Computed values

| compound | symmetry | case | method | remark | result |
|---|---|---|---|---|---|
| second transition state in the aqueous cleavage of the Si-O bond of Si(CH3)3-OSiH3 (a cluster model of a low-k organosilicate) by NH3 | - | 3 further explicit waters, etchant at 1 mol/L, associative path; at this point: Si-O breaks | B3LYP-D4/C-PCM | - | Si-O distance (bond to the leaving group) 2.848 Å; magnitude of the imaginary frequency 75 cm-1 |
| the aqueous cleavage of the Ge-Ge bond of Ge(GeH3)(OH)2-GeH3 (a cluster model of germanium) by water (helped by H3PO4) | - | 3 further explicit waters, etchant at 1 mol/L, direct path with no adduct | ωB97M-V/SMD//B3LYP-D4 | this method missed its lab check; in ωB97M-V/SMD it lies below a neighboring minimum, so is no barrier from that side | Gibbs energy of the first transition state relative to the separated reactants (Ge-O forms, Ge-Ge breaks and H transfer, 25 °C) 136.0 kJ/mol |
| reaction of the F⁻ anion with SiHF2–GeH3 (model compound for SiGe) that cleaves the Si–Ge linkage in water | - | 1 M etchant, 3 more waters treated explicitly, associative channel | ωB97M-V/SMD//B3LYP-D4 | this method missed its lab check; the change with temperature is unreliable; ωB97M-V's barriers for Ge and SiGe are far above those from measured etch rates | Gibbs energy barrier at 80 °C (largest rise from the reactants or any minimum reached first) 50.2 kJ/mol; log10 of the Eyring rate per bond in s⁻¹ (80 °C, 1 mol/L of etchant) 5.4 |
| Au4Al | P2_13 | after r2SCAN structural relaxation | DFT-PBEsol | - | mean Fermi velocity 5.76 ×10⁵ m/s |
| a-TiO2 with a surface OH coverage of 4.1 per nm² | - | reaction [C2H3O2]* + Hf(NMe2)4 → NMe2* + [C2H3O2]Hf(NMe2)3* (Hf(NMe2)4 = tetrakis(dimethylamido)hafnium) at a full inhibitor layer of acetic acid (bound by AcOH + OH* → C2H3O2* + H2O; 4.1 per nm²), less one molecule per cell,, 1.46 nm² surface unit cell, gas-phase pressure of 10 Pa | transition-state theory on r2SCAN+rVV10 | not checked against measurements; one patch of a glass that a learned potential made; other bonds change too; the product can fall back, so it assumes a further step that takes 1 s; with estimated vibrations | log10 of the net rate per site in s⁻¹, ignoring competing reactions (150 °C) -2.5; log10 of the net rate per site in s⁻¹, ignoring competing reactions (250 °C) -5.7; log10 of the net rate per site in s⁻¹, ignoring competing reactions (350 °C) -7.8 |
| HF adsorbed on GaAs(100)-(2×2), ending in As-S pairs | - | coverage 0.78 per nm², intact | RPBE-D3//r2SCAN+rVV10 | not checked against measurements | adsorption energy (negative if bound) -0.30 eV |
| clean molybdenum (110) surface | - | reaction [C6H5N]H* + MoOF4 → [C6H5N]MoOF3* + HF at a full inhibitor layer of aniline (bound by aniline → C6H6N* + ½ H2; 2.6 per nm²), 1.54 nm² surface unit cell | optB88-vdW//r2SCAN+rVV10 | not checked against measurements | transition-state energy (relative to the separated reactants) 0.29 eV; reaction energy (from the separated reactants to the adsorbed products) -0.96 eV; reaction energy (from the separated reactants to the separated products) -0.28 eV |
| a 2-atom Sn cluster on α-cristobalite SiO2(101) with 4.9 single silanols per nm² | - | lowest form found, unreacted with the surface | HSE06+D3(BJ)//r2SCAN+rVV10 | the same calculation in r2SCAN+rVV10 missed its lab check | binding energy per atom against isolated adatoms (positive if bound) 0.85 eV; energy to detach one atom as an isolated adatom 1.70 eV; binding energy per atom against free atoms (positive if bound) 1.64 eV |
| gas-phase reaction W(NtBu)2(NMe2)2 + NH3 → W(NtBu)2(NH2)(NMe2) + HNMe2 | - | - | PBE0-D3(BJ) | not checked against measurements | reaction enthalpy at 298 K 13.3 kJ/mol; reaction entropy at 298 K and 1 bar 23 J/(mol K) |
| α-Al2O3 | - | ruthenium at an interstitial site (Ru_{i}), most favourable atomic arrangement for each defect charge | DFT-r2SCAN | the supercell may bias an open shell's anisotropy; not checked against measurements | lowest principal value of the elastic dipole (positive if it expands the crystal) (charge +1, Fermi level at the valence band top) 19.8 eV; middle principal value of the elastic dipole (positive if it expands the crystal) (charge +1, Fermi level at the valence band top) 22.1 eV; highest principal value of the elastic dipole (positive if it expands the crystal) (charge +1, Fermi level at the valence band top) 37.1 eV |
| Ru | P6_3/mmc | niobium on a ruthenium site at an I2-type (0001) stacking fault | RPBE on r2SCAN geometries | not checked against measurements | segregation energy (on the site nearest the fault plane, negative if bound) -0.227 eV |
| Ti segregated at the Σ7 (321)[-111] symmetric tilt grain boundary in fcc Ir | - | solute concentration at the boundary of 1 atom/0.83 nm² | DFT-r2SCAN | not checked against measurements | free-surface segregation energy from a substitutional site in bulk Ir (negative if bound) (solute left where the cleavage finds it) 0.22 eV |
| H-covered Si(111) | - | reaction SiHCl3(g) + H* → SiHCl2* + HCl(g) (exchange with a surface group; the two bonds swap partners) at a surface Si atom, 1.15 nm² cell | transition-state theory on HSE06-D3(BJ)//r2SCAN+rVV10 | not checked against measurements | log10 of the rate of crossing the barrier in s⁻¹ (from the gas at 1 Torr, per free site, 400 °C) -11.7; log10 of the rate of crossing the barrier in s⁻¹ (from the gas at 1 Torr, per free site, 600 °C) -8.6; log10 of the rate of crossing the barrier in s⁻¹ (from the gas at 1 Torr, per free site, 800 °C) -6.6; log10 of the rate of crossing the barrier in s⁻¹ (from the gas at 1 Torr, per free site, 1000 °C) -5.1; log10 of the rate constant of crossing the barrier in s⁻¹ (from the adsorbed state, 400 °C) -3.3; log10 of the rate constant of crossing the barrier in s⁻¹ (from the adsorbed state, 600 °C) 0.3 |
| amorphous In-Ga-Zn oxide (In:Ga:Zn = 1:1:4) | - | O atom (bonded to 1 In, 1 Ga and 2 Zn; 3.60 Å from the defect) at interstitial H (charge +1; as a hydroxyl; nearest metals Zn at 2.5 Å, Zn at 2.5 Å, Zn at 2.6 Å, Zn at 2.7 Å and Ga at 3.2 Å) | HSE06 on r2SCAN geometries | such values missed their lab check; a learned potential made the glass | quadrupole coupling C_Q of ¹⁷O 3.57 MHz |
| methylated silica glass (SiCOH) with three Si atoms for every two methyl groups (simulation cell Si27C18O45H54) | - | reaction Si-CH3 + HF → Si-F + CH4 of one molecule with one Si-CH3 bond, TS at a single typical site (before reaction: bond length 1.84 Å, Si under attack with 3 O and 1 C neighbors, departing C with 3 H and 1 Si at 110°, 111° and 111° to the bond) | r2SCAN+rVV10 | the glass is a bond-switching model | Bader charge of the attacked Si 3.20 e; Bader charge of the leaving C -0.73 e; Bader charge of the molecule's F -0.79 e; Bader charge of the transferred H 0.47 e |
| Hf0.5Zr0.5O2 (polar orthorhombic Pca2₁) doped with Zn on 3.12% of the cation sublattice and charge-balanced by vacancies on 1.56% of O sites | - | (001) film, biaxial strain ε = +2%, one quasi-random cation arrangement in a Zr16Hf15ZnO63 cell | r2SCAN+rVV10 | - | mean Bader charge of Zn 1.36 e; mean Bader charge of Hf 2.73 e; mean Bader charge of Zr 2.69 e; mean Bader charge of O -1.36 e |
| wurtzite AlN with Be on 12.5% of the cation sites and Ge on 12.5% of the cation sites | - | stress-free, one quasi-random Al36Be6Ge6N48 cell | DFT-HSE06 | the same calculation in r2SCAN+rVV10 missed its lab check | electromechanical coupling kt² 4.8 % |
| anatase TiO2 with 1 Zn for Ti and 1 O vacancy in 8 formula units | - | lowest arrangement found, stress-free, space group Cm, the ideal anatase cell's axes a ≤ b | PBEsol on r2SCAN+rVV10 geometries | not checked against measurements | mean Born effective charge of O along a -3.14 e; mean Born effective charge of O along b -2.64 e; mean Born effective charge of O along c -2.76 e |
| TiN(100) (clean surface) | - | O atom (bonded to Mo, and to Ti of the surface; one of 2 alike) of intact adsorbed MoO2Cl2, adsorption density 0.86 nm⁻² | r2SCAN+rVV10 | - | bond length O-Mo 1.86 Å; bond length O-Ti (to the surface) 1.92 Å; height above the adsorbate-free surface's top heavy atom 2.0 Å |
| yuanjiangite (AuSn) | - | after r2SCAN structural relaxation | LAK + Boltzmann transport with a constant mean free path | not checked against measurements | transverse orbital magnetoresistance Δρ/ρ (averaged over three axes, with field times mean free path at 100 T nm) 0.81 %; transverse orbital magnetoresistance Δρ/ρ (averaged over three axes, with field times mean free path at 1000 T nm) 30 %; longitudinal orbital magnetoresistance Δρ/ρ (averaged over three axes, with field times mean free path at 100 T nm) 0.41 %; longitudinal orbital magnetoresistance Δρ/ρ (averaged over three axes, with field times mean free path at 1000 T nm) 14 % |
| monoclinic Ga2O3 | - | nickel dopant on a gallium site (NiGa), most favourable atomic arrangement for each defect charge | DFT-HSE06 | not checked against measurements | transition level above valence band (0/-1) 1.76 eV; pressure coefficient of the transition level's height above the valence band (0/-1) 32 meV/GPa; pressure coefficient of the transition level's depth below the conduction band (0/-1) 14 meV/GPa |
| a-HfO2 with a surface OH coverage of 6.7 per nm² | - | inhibitor layer of diethyl sulfide (bound by Et2S → Et2S*), lateral cell area 1.19 nm², 0.8 molecules per square nanometre | transition-state theory on optB88-vdW//r2SCAN+rVV10 | r2SCAN+rVV10 missed its lab check on layers' densities and losses; one patch of a glass that a learned potential made; this layer may not form | log10 of the rate constant of molecular desorption in s⁻¹ (150 °C) 3.1; log10 of the rate constant of molecular desorption in s⁻¹ (250 °C) 5.8; log10 of the rate constant of molecular desorption in s⁻¹ (350 °C) 7.5; log10 of the rate constant of molecular desorption in s⁻¹ (450 °C) 8.8 |
| the aqueous cleavage of the Si-C bond of Si(OSiH3)3-CH3 (a cluster model of a low-k organosilicate) by H3PO4 | - | 3 further explicit waters, etchant at 1 mol/L, direct path with no adduct | ωB97M-V/SMD//B3LYP-D4 | this method missed its lab check | Gibbs energy of the reactant complex relative to the separated reactants (25 °C) 31.5 kJ/mol; Gibbs energy of the transition state relative to the separated reactants (Si-O forms, Si-C breaks and 2 H transfers, 25 °C) 194.0 kJ/mol; Gibbs energy of the product complex relative to the separated reactants (25 °C) -68.1 kJ/mol |
| TiAl | P4/mmm | fluorine trapped by the aluminum vacancy | RPBE on rescaled r2SCAN geometries | not checked against measurements; run without spin, though r2SCAN would give the crystal moments | log10 of the vacancies per host atom needed to trap half of the F (100 °C) -26.8; log10 of the vacancies per host atom needed to trap half of the F (400 °C) -15.1; log10 of the vacancies per host atom needed to trap half of the F (800 °C) -9.6 |
| MgO | Fm-3m | Cu on Mg's site, charge -1, no free-carrier scattering | r2SCAN + T-matrix and Boltzmann transport | this method missed its lab check on dopants that give free carriers; the defect's scattering is probably a little low | lattice thermal conductivity at 300 K (1e17 defects/cm³) 53.8 W/(m K); lattice thermal conductivity at 300 K (1e18 defects/cm³) 53.6 W/(m K); lattice thermal conductivity at 300 K (1e19 defects/cm³) 52.0 W/(m K); lattice thermal conductivity at 300 K (1e20 defects/cm³) 43.4 W/(m K); lattice thermal conductivity at 300 K (1e21 defects/cm³) 22.1 W/(m K) |
| amorphous In-Ga-Zn oxide (In:Ga:Zn = 4:1:1) | - | In atom (bonded to 6 O and 1 H; to 7 O without the defect; 2.45 Å from the defect) at interstitial H (charge -1; as H on metal; nearest metals In at 1.9 Å, In at 2.2 Å, In at 2.5 Å, In at 2.6 Å and Zn at 3.2 Å) | DFT-r2SCAN | such values missed their lab check, which had only other elements; a learned potential made the glass; usually not the lowest form at this charge; includes a lasting rearrangement of the glass | quadrupole coupling C_Q of ¹¹⁵In -139 MHz; field-gradient asymmetry η 0.76 |
| amorphous InGaZnO4 (cooled at 270 K/ps) | - | Zn atom (bonded to 5 O; to 4 O without the defect; 2.99 Å from the defect) at an O vacancy holding one H (charge +1; as H on metal; the missing O was bonded to 1 In and 2 Zn; nearest metals Zn at 1.8 Å, In at 2.2 Å, Zn at 2.3 Å, In at 2.8 Å and Ga at 3.1 Å) | LAK on r2SCAN geometries | such values missed their lab check; a learned potential made the glass; includes a lasting rearrangement of the glass | quadrupole coupling C_Q of ⁶⁷Zn -28.3 MHz |
| the CsCl-type NiAl(110) / 6.9 O atoms per nm² / CsCl-type NiAl(110) junction | - | listed from the bottom up, close-packed rows parallel | LAK + Landauer transport | the same calculation in r2SCAN missed its lab check on sharp joins of pure metals; an idealized interface | specific resistance 1.83 fΩ m²; mean electron reflection probability 65.2 %; Landauer conductance per area 0.3568 ×10¹⁵ S/m² |
| gaseous ZnEt(NCO) | - | name: ethyl(isocyanato)zinc | ωB97M-V//ωB97X-D3(BJ) | - | C 2p share of the orbital emptied by vertical ionization 62 %; Zn 4s share of the orbital emptied by vertical ionization 15 %; H 1s share of the orbital emptied by vertical ionization 13 %; share of the orbital emptied by vertical ionization that lies outside the free atoms' occupied shells 4 %; root-mean-square radius of the orbital emptied by vertical ionization 1.6 Å |
| Ge | Fd-3m | oxygen interstitial at the 30° Shockley partial, Burgers vector 1/6⟨112⟩, line along ⟨110⟩, glide plane (111), core structure: glide set, with its core atoms paired along the line, one defect per 16.1 Å of line | HSE06 on r2SCAN geometries | the same calculation in r2SCAN missed its lab check in Si; an electronic state is unsure | binding energy to the dislocation (positive if they attract, charge 0) 0.83 eV |
| TaSi2-on-TaSi2(10-12) thermal ALD (Si-terminated starting surface, Ta(CH3)3Cl2 pulse, then Si2Cl6 pulse, then H2 pulse) | - | doses: 10 Pa for 2 s then 100 Pa for 10 s then 100 Pa for 10 s, with 5 s purges | a mean-field microkinetic model on rev-vdW-DF2 (worse than guessing on published processes) | this model missed its lab check; the model has no sink for the precursor's carbon, so any that stays limits growth; saturation is unsure, as dense layers rebuild the surface; no growth of TaSi2, with solid TaC favoured; that may be false, as this functional puts deposition too far uphill; not yet steady | net Si growth per cycle (100 °C) -0.0063 atoms/nm²; net Ta growth per cycle (100 °C) 0.00 atoms/nm² |
| gas-phase electron-impact dissociative ionization TeHF + e⁻ → H⁺ + TeF + 2e⁻ | - | - | ωB97M-V//ωB97X-D3(BJ) | not checked against measurements | thermochemical threshold energy at 0 K 16.04 eV |